Calculations on the Σ5 (001) twist grain boundary in rock-salt ZrN with LAK + Landauer transport (remark: the same calculation in r2SCAN missed its lab check on pure metals' clean boundaries) yield a specific resistance of 1.26 fΩ m², a mean electron reflection probability of 57.1 % and a Landauer conductance per area of 0.4531 ×10¹⁵ S/m². With LAK + Landauer transport, we obtain for the Σ11 (110) twist grain boundary in bcc W (remark: the same calculation in r2SCAN missed its lab check) a specific resistance of 2.25 fΩ m², a mean electron reflection probability of 61.1 % and a Landauer conductance per area of 0.2717 ×10¹⁵ S/m². With PBEsol with spin–orbit coupling + Landauer transport, we obtain for the (31-41) twin boundary of HCP Os (remark: the same calculation in r2SCAN missed its lab check) a specific resistance of 1.63 fΩ m², a mean electron reflection probability of 64.9 % and a Landauer conductance per area of 0.3987 ×10¹⁵ S/m². With PBEsol + Landauer transport, we obtain for the fcc Cu(111) / Al2Mo-terminated R-3c Al5Mo(0001) junction (listed from the bottom up, matched at 4:1 surface cells, strained by up to 1.6%, each crystal's close-packed rows turned from the last one's by 28°) (remark: the same calculation in r2SCAN missed its lab check on sharp joins of pure metals; an idealized interface; may not be converged) a specific resistance of 7.46 fΩ m², a mean electron reflection probability (incident from the lower Cu) of 90.3 %, a mean electron reflection probability (incident from the upper Al5Mo) of 71.3 % and a Landauer conductance per area of 0.1083 ×10¹⁵ S/m².